Simulation summary

DFT (r2SCAN) predicts that ScCdCsSe3 (space group #63) has a density of 4.86 g/cm³, an energy above competing phases of 39 meV/atom and a cohesive energy of 3.70 eV/atom.
r2SCAN+rVV10 gives AlLa3Br3 (space group #221) a density of 4.89 g/cm³, an energy above competing phases of 2 meV/atom, a cohesive energy of 4.48 eV/atom and a states at Fermi level of 0.22 per eV per atom.
rev-vdW-DF2 predicts that GeSiO3 (space group #148) has a density of 3.97 g/cm³ and an energy above competing phases of 67 meV/atom.
r2SCAN+rVV10 gives BiMgNa (space group #62) a density of 5.15 g/cm³ and a cohesive energy of 2.34 eV/atom.
DFT (r2SCAN) gives HgNaF3 (space group #161) a density of 6.34 g/cm³, an energy above competing phases of 14 meV/atom and a cohesive energy of 2.97 eV/atom.
DFT (r2SCAN) predicts that RhGaO3 (space group #160) has a density of 7.02 g/cm³, an energy above competing phases of 2 meV/atom and a cohesive energy of 4.85 eV/atom.
r2SCAN+rVV10 predicts that BiSnNa (space group #186) has a density of 5.96 g/cm³, a cohesive energy of 2.61 eV/atom and a states at Fermi level of 0.099 per eV per atom.
DFT (r2SCAN) predicts that CaLuPd2 (space group Fm-3m) has a density of 8.68 g/cm³, an energy above competing phases of 52 meV/atom, a cohesive energy of 4.44 eV/atom and a states at Fermi level of 0.47 per eV per atom.
DFT (r2SCAN) gives TaScC2 (space group #123) a density of 9.00 g/cm³, a cohesive energy of 7.57 eV/atom and a states at Fermi level of 0.16 per eV per atom.
DFT (r2SCAN) predicts that SrSeBr (space group #14) has a density of 4.63 g/cm³, an energy above competing phases of 18 meV/atom and a cohesive energy of 3.87 eV/atom.
DFT (r2SCAN) gives Sn2GaNb5 (space group #140) a density of 8.73 g/cm³, an energy above competing phases of -20 meV/atom, a cohesive energy of 5.50 eV/atom and a states at Fermi level of 0.55 per eV per atom.
r2SCAN+rVV10 predicts that SnBaN2 (space group #166) has a density of 7.49 g/cm³ and a cohesive energy of 4.13 eV/atom.